Simulation summary

- orthorhombic Rb₂AgBi in Cmcm: PET-OMat-S (machine-learned potential) formation enthalpy -0.3 eV atom⁻¹
- PbSiGe2 in C2/m: r2SCAN formation enthalpy 0.2 eV atom⁻¹
- monoclinic C₂MgN₂S₂ in P2₁/c: HSE06+D3(BJ) formation enthalpy -0.2 eV atom⁻¹
- tetragonal GaAl₄N₅ in I4̄: SevenNet-l3i5 (machine-learned potential) formation enthalpy -1.3 eV atom⁻¹